First-principles data

1. TaTiO4 (Cmmm): PBE net spin moment 0.12 μ_B/atom
2. Rb3CrBr6 (I4/mmm), under 2 GPa: PBEsol net spin moment 0.30 μ_B/atom